First-principles data

We ran HSE06 on Cu<sub>2</sub>GaTe<sub>2</sub>S (space group Cc) and found that its calculated band gap with spin-orbit coupling is 0.00 eV.

When Pt<sub>2</sub>Zn<sub>11</sub> (space group I-43m) is calculated with r2SCAN, the calculated band gap with spin-orbit coupling is 0.00 eV.

When Ba2GaSnSe5 (space group Cmc21) is calculated with HSE06, the calculated band gap with spin-orbit coupling is 0.00 eV.

We ran r2SCAN on Y<sub>6</sub>SnSi<sub>2</sub> (space group Immm) and found that its calculated band gap with spin-orbit coupling is 0.00 eV.

When Ba<sub>2</sub>Au<sub>17</sub> (space group R-3m) is calculated with r2SCAN, the calculated band gap with spin-orbit coupling is 0.00 eV.

When Ca<sub>4</sub>PtBi (space group C2/c) is calculated with r2SCAN, the calculated band gap with spin-orbit coupling is 0.00 eV.

We ran r2SCAN+rVV10 on LiTl3U2Se6 (space group C2/m) and found that its calculated band gap with spin-orbit coupling is 0.00 eV.

When CaEuU<sub>2</sub>O<sub>8</sub> (space group R-3m) is calculated with r2SCAN, the calculated band gap with spin-orbit coupling is 0.00 eV.

When MgSn<sub>2</sub>As<sub>2</sub> (space group R-3m) is calculated with HSE06, the calculated band gap with spin-orbit coupling is 0.00 eV.

We ran r2SCAN on Gd<sub>2</sub>YNiPt<sub>2</sub>Sn<sub>3</sub> (space group Amm2) and found that its calculated band gap with spin-orbit coupling is 0.00 eV.

We ran HSE06 on Nb<sub>2</sub>CTeSe (space group P3m1) and found that its calculated band gap with spin-orbit coupling is 0.00 eV.

When orthorhombic La₂AuTe (space group Cmcm) is calculated with r2SCAN+rVV10, the calculated band gap with spin-orbit coupling is 0.00 eV.

We ran r2SCAN on Ba<sub>6</sub>Au<sub>2</sub>P (space group Pnnm) and found that its calculated band gap with spin-orbit coupling is 0.00 eV.

When Zr3Ir2PdZn3 (space group P-62m) is calculated with r2SCAN, the calculated band gap with spin-orbit coupling is 0.00 eV.

When rhombohedral La₇PtCl₁₂ (space group R3̄) is calculated with r2SCAN+rVV10, the calculated band gap with spin-orbit coupling is 0.00 eV.

We ran r2SCAN on Ta3Nb4Ru (space group P4/mmm) and found that its calculated band gap with spin-orbit coupling is 0.00 eV.